With r2SCAN, we obtain for Zr2AsSe in No. 123 a total magnetic moment per atom of 0.00 μ_B/atom.
Calculations on CaP in No. 189 with r2SCAN yield a total magnetic moment per atom of 0.00 μ_B/atom.
Calculations on Y7ZrW4N16 in No. 2 with r2SCAN yield a total magnetic moment per atom of 0.00 μ_B/atom.
Calculations on HfZrON2 in No. 73 with r2SCAN yield a total magnetic moment per atom of 0.00 μ_B/atom.
With r2SCAN, we obtain for Hf2CS MAX phase in P63/mmc a total magnetic moment per atom of 0.00 μ_B/atom.
Calculations on CdS2 in P63/mmc with r2SCAN+D4 yield a total magnetic moment per atom of 0.00 μ_B/atom.
Calculations on Mg6Pd3Sn in No. 65 with r2SCAN yield a total magnetic moment per atom of 0.00 μ_B/atom.
Calculations on MgCdS2 in No. 160 with HSE06+D3 yield a total magnetic moment per atom of 0.00 μ_B/atom.
With r2SCAN, we obtain for rutile-type VF2 a total magnetic moment per atom of 0.00 μ_B/atom.
With r2SCAN+rVV10, we obtain for MgGe3Se6 in No. 146 a total magnetic moment per atom of 0.00 μ_B/atom.
Calculations on Zn2Ga10SiAs2Te13 in P1 with r2SCAN yield a total magnetic moment per atom of 0.00 μ_B/atom.
With r2SCAN, we obtain for Sr4ZnSi7 in No. 156 a total magnetic moment per atom of 0.00 μ_B/atom.
Calculations on Ti4CO3 in No. 221 with r2SCAN (remark: the magnetic order is undecided) yield a total magnetic moment per atom of 0.00 μ_B/atom.
With r2SCAN, we obtain for TlTe in No. 225 a total magnetic moment per atom of 0.00 μ_B/atom.
With HSE06, we obtain for Ag3PTe4 in No. 31 a total magnetic moment per atom of 0.00 μ_B/atom.
With r2SCAN, we obtain for LuAu3In2 in No. 164 a total magnetic moment per atom of 0.00 μ_B/atom.
Calculations on LiCd2 in No. 71 with r2SCAN yield a total magnetic moment per atom of 0.00 μ_B/atom.
Calculations on Ba6IrAu in Fdd2 with r2SCAN yield a total magnetic moment per atom of 0.00 μ_B/atom.
Calculations on AgCd3 in Pm-3m with r2SCAN yield a total magnetic moment per atom of 0.00 μ_B/atom.
With PBEsol, we obtain for HfZr2Pd in No. 63 a total magnetic moment per atom of 0.00 μ_B/atom.
Calculations on HBO2 in P21 with r2SCAN yield a total magnetic moment per atom of 0.00 μ_B/atom.
With r2SCAN, we obtain for Ta3C2N in No. 166 a total magnetic moment per atom of 0.00 μ_B/atom.
With r2SCAN, we obtain for HfNb2C3 in No. 164 a total magnetic moment per atom of 0.00 μ_B/atom.
Calculations on Ta2V4O9 in P-3c1 with r2SCAN+U yield a total magnetic moment per atom of 0.00 μ_B/atom.
Calculations on CuSe in F-43m with r2SCAN yield a total magnetic moment per atom of 0.00 μ_B/atom.
With r2SCAN, we obtain for Sc3MgB8 in P6/mmm a total magnetic moment per atom of 0.00 μ_B/atom.
With r2SCAN+rVV10, we obtain for CsBr2Cl5 in No. 2 a total magnetic moment per atom of 0.00 μ_B/atom.
Calculations on Na3Ca4(N3)3F8 in No. 12 with r2SCANh yield a total magnetic moment per atom of 0.00 μ_B/atom.
Calculations on L12 Mn3Sb with r2SCAN yield a total magnetic moment per atom of 0.79 μ_B/atom.
With r2SCAN+U, we obtain for Tm2CrSbO7 in No. 74 (remark: 4f moments left out; the magnetic order is undecided) a total magnetic moment per atom of 0.27 μ_B/atom.
Calculations on Be2Al2CSeS2 in P-4m2 with r2SCAN yield a total magnetic moment per atom of 0.00 μ_B/atom.
Calculations on S in No. 154 with optB86b-vdW yield a total magnetic moment per atom of 0.00 μ_B/atom.